- hexagonal WSe2(0001) on a hexagonal ZnO(0001)B substrate, lattice match 2: r2SCAN+rVV10 work of interfacial separation 0.621 J m-2, shortest interatomic distance across the interface 2.76 Å
- tetragonal Sr4As2O(001) on a hexagonal MoSe2(0001) substrate: r2SCAN+rVV10 work of interfacial separation 0.493 J m-2, shortest interatomic distance across the interface 3.15 Å, dipole potential step across the interface -0.914 eV